Computed values

amorphous InGaZnO4 (cooled at 270 K/ps), O atom (bonded to 2 In and 1 Zn; 2.67 Å from the defect) at interstitial H (charge -1; as H on metal; nearest metals Zn at 1.7 Å, In at 1.8 Å, Ga at 3.0 Å, Zn at 3.0 Å and Ga at 3.5 Å) / r2SCAN meta-GGA (remark: such values missed their lab check; a learned potential made the glass; usually not the lowest form at this charge) / ¹⁷O quadrupole coupling C_Q (eQV_zz/h) 5.30 MHz / electric-field-gradient (EFG) asymmetry η 0.42